Within r2SCAN, orthorhombic OsWB₄ (No. 59) is found to have a shear modulus of 275 GPa and a Young's modulus of 648 GPa.
PrOs4As12 (Im-3) was studied in r2SCAN, where its shear modulus equals 89 GPa and its Young's modulus equals 222 GPa.
Within r2SCAN, LaCoGa (C2/m) is found to have a shear modulus of 33 GPa and a Young's modulus of 83 GPa.
Within PBEsol, cubic Bi₃O₄F (No. 197) is found to have a shear modulus of 29 GPa and a Young's modulus of 71 GPa.
orthorhombic InLaN₂ (No. 62) was studied in r2SCAN, where its shear modulus equals 65 GPa and its Young's modulus equals 169 GPa.
orthorhombic Al₁₈Ga₃Nb₅ (No. 65) was studied in r2SCAN, where its shear modulus equals 95 GPa and its Young's modulus equals 228 GPa.
Within r2SCAN, trigonal HfNiS₂ (No. 156) is found to have a shear modulus of 59 GPa and a Young's modulus of 153 GPa.
AgFeO3 (Pnma) was studied in r²SCAN+U, where its shear modulus equals 66 GPa and its Young's modulus equals 171 GPa.
Within r2SCAN, Ta3Ru8Al5 (P4/mmm) is found to have a shear modulus of 130 GPa and a Young's modulus of 332 GPa.
monoclinic GaAc₂N₃ (No. 15) was studied in r2SCAN, where its shear modulus equals 61 GPa and its Young's modulus equals 156 GPa.
Within r2SCAN, orthorhombic Ta₆TlS₄ (No. 26) is found to have a shear modulus of 20 GPa and a Young's modulus of 53 GPa.
Within r²SCAN+rVV10, orthorhombic In₆Sc₉NaK₂Se₁₈ (No. 63) is found to have a shear modulus of 28 GPa and a Young's modulus of 70 GPa.
Within r2SCAN, monoclinic Tb₂BaO₄ (No. 12) is found to have a shear modulus of 57 GPa and a Young's modulus of 147 GPa.
trigonal Sn₂HgLiP₂ (No. 164) was studied in r2SCAN, where its shear modulus equals 12 GPa and its Young's modulus equals 33 GPa.
Within r2SCAN, orthorhombic IrPd₂SiTe₂ (No. 62) is found to have a shear modulus of 44 GPa and a Young's modulus of 118 GPa.
trigonal Zr₉C₆As₄ (No. 164) was studied in r2SCAN, where its shear modulus equals 107 GPa and its Young's modulus equals 267 GPa.